r2SCAN ΔSCF on r2SCAN+rVV10 geometries run on W(110), with half a layer of O in threefold hollows (2×1), surface W atom (bonded to H, O and 10 W, and to S of the adsorbate; 1.1 Å below the adsorbate-free surface's top heavy atom) beside reacted EtSH (split into C2H5S (on W) and H (on W)), coverage 0.88 per nm² (remark: its lab check passed, but had no case like this; other products may be lower) finished: W 4f7/2 binding energy (referenced to the Fermi level, calibrated to one measured line) = 31.69 eV, W 4f7/2 chemical shift referenced to the substrate's own W 4f7/2 line = 0.30 eV, initial-state contribution to the W 4f7/2 core-level shift relative to the substrate peak = 0.40 eV, W 4f7/2 XPS shift due to final-state effects, measured from the substrate's own peak = -0.10 eV